| Compound | Symmetry | Theory | Result |
|---|---|---|---|
| Mg8CuZn4 | I4/m | r²SCAN | interband ε2 (3 eV) 4.1; interband ε2 (5 eV) 1.2 |
| tetragonal Y2Ru3PtSi4 | P-4m2, #115 | r²SCAN | interband ε2 (0.5 eV) 49; interband ε2 (0.75 eV) 32; interband ε2 (1 eV) 32; interband ε2 (1.25 eV) 20; interband ε2 (1.5 eV) 14; interband ε2 (2 eV) 15 |
| CaLuNi2Al4 | Amm2 | r²SCAN | interband ε2 (3 eV) 13; interband ε2 (5 eV) 7.0 |
| trigonal Ti6O2N | P-31m, #162 | r²SCAN | interband ε2 (3 eV) 16; interband ε2 (5 eV) 6.7 |
| hexagonal La3AgAl3Ge2 | P-62m, #189 | r²SCAN | interband ε2 (0.5 eV) 29; interband ε2 (0.75 eV) 28; interband ε2 (1 eV) 42; interband ε2 (1.25 eV) 35; interband ε2 (1.5 eV) 29; interband ε2 (2 eV) 25 |
| Sc2RuP | Amm2 | r²SCAN | interband ε2 (0.5 eV) 43; interband ε2 (0.75 eV) 38; interband ε2 (1 eV) 34; interband ε2 (1.25 eV) 27; interband ε2 (1.5 eV) 26; interband ε2 (2 eV) 25 |
| antiperovskite Mn3IrN | - | r²SCAN | interband ε2 (3 eV) 17; interband ε2 (5 eV) 7.8 |
| rhombohedral CaLa3Pt8 | R3m, #160 | r²SCAN | interband ε2 (3 eV) 17; interband ε2 (5 eV) 8.7 |
| tetragonal BaAg6Ge2 | P4/mmm, #123 | r²SCAN | interband ε2 (3 eV) 7.1; interband ε2 (5 eV) 4.8 |
| Nb4Ru5Zn | P4/mmm | r²SCAN | interband ε2 (0.5 eV) 78; interband ε2 (0.75 eV) 55; interband ε2 (1 eV) 32; interband ε2 (1.25 eV) 26; interband ε2 (1.5 eV) 26; interband ε2 (2 eV) 31 |
| cubic La5Ru3Zn2 | I2_13, #199 | r²SCAN | interband ε2 (0.5 eV) 60; interband ε2 (0.75 eV) 40; interband ε2 (1 eV) 34; interband ε2 (1.25 eV) 31; interband ε2 (1.5 eV) 34; interband ε2 (2 eV) 26 |
| orthorhombic HfZr2N | Cmc2_1, #36 | r²SCAN | interband ε2 (0.5 eV) 57; interband ε2 (0.75 eV) 29; interband ε2 (1 eV) 32; interband ε2 (1.25 eV) 24; interband ε2 (1.5 eV) 21; interband ε2 (2 eV) 23 |
| triclinic Au5In2Sb2 | P-1, #2 | r²SCAN | interband ε2 (0.5 eV) 115; interband ε2 (0.75 eV) 94; interband ε2 (1 eV) 65; interband ε2 (1.25 eV) 53; interband ε2 (1.5 eV) 37; interband ε2 (2 eV) 18 |
| Cu2AuIn | Pmmn | r²SCAN | interband ε2 (0.5 eV) 32; interband ε2 (0.75 eV) 23; interband ε2 (1 eV) 12; interband ε2 (1.25 eV) 9.0; interband ε2 (1.5 eV) 7.3; interband ε2 (2 eV) 5.7 |
| orthorhombic BaPtIn2 | Cmcm, #63 | r²SCAN | interband ε2 (3 eV) 11; interband ε2 (5 eV) 4.8 |
| orthorhombic SrPt | Pnma, #62 | r²SCAN | interband ε2 (0.5 eV) 20; interband ε2 (0.75 eV) 38; interband ε2 (1 eV) 28; interband ε2 (1.25 eV) 24; interband ε2 (1.5 eV) 18; interband ε2 (2 eV) 12 |
| tetragonal BaIn | I4/mmm, #139 | r²SCAN | interband ε2 (3 eV) 10; interband ε2 (5 eV) 4.7 |
| SrPtSb | I41md | r²SCAN+rVV10 | interband ε2 (0.5 eV) 35; interband ε2 (0.75 eV) 14; interband ε2 (1 eV) 15; interband ε2 (1.25 eV) 7.4; interband ε2 (1.5 eV) 16; interband ε2 (2 eV) 13 |
| Mg2RhAg2 | Cmmm | r²SCAN | interband ε2 (3 eV) 8.1; interband ε2 (5 eV) 3.7 |
| tetragonal SrRhPdSn2 | P4/nmm, #129 | r²SCAN | interband ε2 (0.5 eV) 25; interband ε2 (0.75 eV) 46; interband ε2 (1 eV) 38; interband ε2 (1.25 eV) 34; interband ε2 (1.5 eV) 24; interband ε2 (2 eV) 14 |
| tetragonal Hf5RuRh4 | P4/mmm, #123 | r²SCAN | interband ε2 (0.5 eV) 60; interband ε2 (0.75 eV) 29; interband ε2 (1 eV) 13; interband ε2 (1.25 eV) 12; interband ε2 (1.5 eV) 13; interband ε2 (2 eV) 8.2 |
| PtSnSb | P21/c | r²SCAN | interband ε2 (3 eV) 22; interband ε2 (5 eV) 7.3 |
| CoAs | P63/mmc | r²SCAN | interband ε2 (0.5 eV) 81; interband ε2 (0.75 eV) 50; interband ε2 (1 eV) 33; interband ε2 (1.25 eV) 27; interband ε2 (1.5 eV) 23; interband ε2 (2 eV) 14 |
| monoclinic Sn4Te2SeS | P2/m, #10 | r²SCAN+rVV10 | interband ε2 (3 eV) 18; interband ε2 (5 eV) 3.7 |
| cubic Y2CuIn | Fm-3m, #225 | r²SCAN | interband ε2 (3 eV) 12; interband ε2 (5 eV) 5.1 |
| orthorhombic ZrSi (zirconium monosilicide) | Pnma, #62 | r²SCAN | interband ε2 (0.5 eV) 72; interband ε2 (0.75 eV) 48; interband ε2 (1 eV) 39; interband ε2 (1.25 eV) 30; interband ε2 (1.5 eV) 24; interband ε2 (2 eV) 19 |
| cubic La12Ru6In | Im-3, #204 | r²SCAN | interband ε2 (0.5 eV) 75; interband ε2 (0.75 eV) 49; interband ε2 (1 eV) 34; interband ε2 (1.25 eV) 32; interband ε2 (1.5 eV) 31; interband ε2 (2 eV) 24 |
| tetragonal Y2Pt4InAl3 | P-4m2, #115 | r²SCAN | interband ε2 (0.5 eV) 93; interband ε2 (0.75 eV) 71; interband ε2 (1 eV) 40; interband ε2 (1.25 eV) 28; interband ε2 (1.5 eV) 20; interband ε2 (2 eV) 13 |
| cubic ScPdCuZn | F-43m, #216 | r²SCAN | interband ε2 (3 eV) 8.6; interband ε2 (5 eV) 8.5 |
| trigonal TiTa3V8 | P3m1, #156 | r²SCAN | interband ε2 (3 eV) 20; interband ε2 (5 eV) 15 |
| tetragonal La2NiGa7 | I4_1md, #109 | r²SCAN | interband ε2 (3 eV) 19; interband ε2 (5 eV) 7.8 |
| tetragonal HfTa4Ir5 | P4/mmm, #123 | r²SCAN | interband ε2 (0.5 eV) 32; interband ε2 (0.75 eV) 20; interband ε2 (1 eV) 7.3; interband ε2 (1.25 eV) 4.7; interband ε2 (1.5 eV) 6.0; interband ε2 (2 eV) 15 |